Si(100)-(2×1), with one F on each dimer atom, etch step (*Si)2(*SiF)Si• + HCl(g) → (*Si)2(*SiF)SiCl + H(g) (the dangling bond taking Cl from HCl), 1.18 nm² cell / r²SCAN+rVV10 / μ⊥(TS) − μ⊥(initial surface) per cell, positive toward the vacuum 0.00 e Å / charge q on the reacting Si at the TS geometry by Hirshfeld partitioning 0.08 e / charge q on the reacting Cl at the TS geometry by Hirshfeld partitioning -0.06 e / charge q on the reacting H at the TS geometry by Hirshfeld partitioning 0.03 e / change in outward dipole moment per cell after the reaction step and removal of any gaseous product, relative to the surface before the step -0.06 e Å